Calculated properties

formula; case; theory; remark; top harmonic frequency among the H vibrations [cm⁻¹]; QB(H) [e]
interstitial H in non-crystalline In2O3; In–H–In bridge in charge state -1, bonds of 1.81 and 2.02 Å, min. H···O separation 2.37 Å; r2SCAN; "a learned potential made the glass; this method's wavenumbers just missed their lab check"; 1489; -0.40